Calculated properties

When Ta on Si's site at the C core of the Lomer edge dislocation in SiC (F-43m) (Burgers vector 1/2⟨110⟩, line along ⟨110⟩, glide plane (001), core structure: 5/7 ring, one defect per 12.3 Å of line) is calculated with DFT (r2SCAN) (remark: this method missed its lab check in Si; the crystal between the cell's cores is strongly sheared), the binding energy to the dislocation (positive if they attract, Fermi level 0.34 eV above the valence band) is 1.33 eV and the binding energy to the dislocation (positive if they attract, Fermi level 1.66 eV above the valence band) is 1.45 eV. We ran HSE06 on r²SCAN geometries on Mn_Si at a Lomer edge dislocation in Si (Fd3̄m) (Burgers vector 1/2⟨110⟩, line along ⟨110⟩, glide plane (001), core structure: 5/7 ring, one defect per 15.4 Å of line) (remark: the same calculation in r2SCAN missed its lab check; may be much too strong, as the cell's other dislocations add to the shear; the crystal between the cell's cores is strongly sheared) and found that its binding energy to the dislocation (positive if they attract, Fermi level at mid-gap, charge -1 at the core and 0 in the bulk) is 1.62 eV, its binding energy to the dislocation (positive if they attract, charge 0) is 1.18 eV and its binding energy to the dislocation (positive if they attract, charge -1) is 1.66 eV.